DFT results

- TaNb2Mo3 intermetallic (Amm2), (010)-oriented surface, 8.0 Å thick: r2SCAN+SOC calculated band gap Eg 0.0 eV
- Sc4AsSeS2 (Cmmm): rMS-RPBEl calculated band gap Eg 0.0 eV